Simulation summary

We ran r2SCAN on a neutral vacant Mg site (8-fold site) in Al1 Mg3 Sr4 (space group P4/mmm, tetragonal) (32-atom cell, from the pure elements) (remark: doubtful) and found that its defect formation enthalpy ΔHf is 0.6 eV.

We ran HSE06 on a neutral Ca vacancy in CaSnAs2O8 (space group C2/m) (48-atom cell, from the pure elements) and found that its defect formation enthalpy ΔHf is 11.4 eV.

We ran PBEsol on a neutral vacant Nb site (site 1 of 3) in C6 Nb3 V2 W1 (space group Pm, monoclinic) (24-atom cell, from the pure elements) and found that its defect formation enthalpy ΔHf is 4.7 eV.

We ran PET-OMAD-S (machine-learned potential) on a neutral native Te interstitial in As2 Sc7 Te2 (space group Imm2, orthorhombic) (33-atom cell, from the pure elements) and found that its defect formation enthalpy ΔHf is 0.2 eV.

When a neutral vacant N site (site 1 of 2) in N4 Y3 Zr2 (space group P-3m1, trigonal) (36-atom cell, from the pure elements) is calculated with PET-OMAD-S (machine-learned potential), the defect formation enthalpy ΔHf is 4.0 eV.

When a neutral vacant Zn site (site 1 of 3) in Cu6 In1 Zn6 (space group C2/m, monoclinic) (26-atom cell, from the pure elements) is calculated with r2SCAN+SOC (remark: doubtful: it includes the strain energy of another functional's geometry), the defect formation enthalpy ΔHf is 0.7 eV.

We ran PBEsol on neutral Ga on the Al site (site 4 of 4) in ordered Ga0.5Al0.5As0.125Sb0.875 (space group P1, triclinic) (32-atom cell, from the pure elements) and found that its defect formation enthalpy ΔHf is 0.1 eV.

We ran r2SCAN+SOC on a neutral vacant Ru site in Ru1 Ti1 Zn1 (space group I4mm, tetragonal) (27-atom cell, from the pure elements) (remark: doubtful: it includes the strain energy of another functional's geometry) and found that its defect formation enthalpy ΔHf is 2.3 eV.

When a neutral Pb-on-Y antisite (8-fold site) in Y5NiPb3 (space group P63/mcm) (36-atom cell, from the pure elements) is calculated with HSE06 (remark: doubtful: it includes the strain energy of another functional's geometry), the defect formation enthalpy ΔHf is 1.4 eV.

We ran PBEsol on a neutral O vacancy (next to 1 Ni) in Ba2NiO4 (space group I4/mmm) (35-atom cell, from the pure elements) and found that its defect formation enthalpy ΔHf is 0.7 eV.

We ran AM05 on a neutral Si vacancy (site 3 of 6) in SnSi6CGe6 (space group P1) (28-atom cell, from the pure elements) (remark: doubtful: it includes the strain energy of another functional's geometry) and found that its defect formation enthalpy ΔHf is 1.4 eV.

When a neutral N vacancy (site 3 of 4) in Sc5In3N8 (space group Pmmm) (32-atom cell, from the pure elements) is calculated with MACE-MPA-0 (machine-learned potential), the defect formation enthalpy ΔHf is 2.4 eV.